Li2CuAlAs2 (R3m), (11-20) surface, 4.1 Å film
functional: DFT (PBE)
electron affinity: 2.42 eV

Ta3TiSi8 (C222)
functional: DFT (PBEsol)
density of states within about 0.4 eV of the Fermi level: 0.314 states/eV per atom